When a Nb atom occupying a Ti lattice site in HfTi2B4 (Immm) (1 out of 10) is calculated with HISS, the near-Fermi-level density of states (DOS, window half-width ≈ 0.4 eV) is 0.199 states/eV per atom.
In the lab, CdTe (zinc blende, F-43m) shows an electron affinity of 4.3 eV. We ran PBEsol on the CdTe(001) surface (P42/mnm) (d_slab = 11.5 Å) and found that its CBM depth below vacuum is 3.90 eV.